Computed values

Q: What does r²SCAN give for an ordered alloy with Ir on 1 of 16 Mo sites in Mo (Im-3m) (neutral Mo15Ir cell of symmetry Pm-3m, in tension along [100], other stresses relaxed)?
A: The energy relative to the unstrained structure at 12.5% tensile strain is 193.3 meV per atom, the energy relative to the unstrained structure at 13.8% tensile strain is 221.3 meV per atom and the energy relative to the unstrained structure at 15% tensile strain is 247.6 meV per atom.

Task: estimate the r2SCAN+rVV10//rev-vdW-DF2 result for H transfer from adsorbed HN(CH3)2 to the Ni/Si-terminated NiSi(010) surface (unit cell with b < a < c) to give N(CH3)2* and H* (remark: not checked against measurements).
Answer: ΔE_rxn (species adsorbed separately) -0.30 eV